Calculated properties

Q: What does PET-OMAD-S (machine-learned potential) give for the (100) surface of Hf2MoSi2 (P4/mbm) (13.2 Å film)?
A: The surface energy σ is 2.57 J/m2.

Q: What does SevenNet-l3i5 (machine-learned potential) give for the (110) surface of cubic AlNiCoTa (#216) (4.2 Å slab)?
A: The surface energy σ is 1.60 J/m2.

Task: estimate the r2SCAN+D3(BJ)-ATM result for the (100) surface of Y2InSn2 (P4/mbm) (15.4 Å film).
Answer: surface energy σ 0.92 J/m2

Q: What does MACE-MPA-0 (machine-learned potential) give for the (100) surface of orthorhombic SnCo₂Zr₂ (#65) (3.9 Å slab)?
A: The surface energy σ is 1.70 J/m2.

Q: What does rSCAN give for the (010) surface of orthorhombic Sr₃SSe₂ (#71) (9.2 Å slab) (remark: doubtful: it includes the strain energy of another functional's geometry)?
A: The surface energy σ is 0.41 J/m2.

Task: estimate the r2SCAN result for the (11-20) surface of AlGaN2 (P3m1) (4.7 Å film).
Answer: surface energy σ 2.32 J/m2

Q: What does r2SCAN give for the (001) surface of orthorhombic Si₃C (#63) (6.6 Å slab)?
A: The surface energy σ is 1.75 J/m2.

Q: What does r2SCAN+rVV10 give for the (110) surface of cubic SnIrMnTi (#216) (4.4 Å slab) (remark: doubtful: it includes the strain energy of another functional's geometry)?
A: The surface energy σ is 1.40 J/m2.